First-principles data

grain-boundary diffusion of Mg in the fcc Al Σ5 (001) twist boundary | DFT-r2SCAN (remark: this method missed its lab check) | segregation energy from its most stable site in bulk Al (negative if bound) -0.24 eV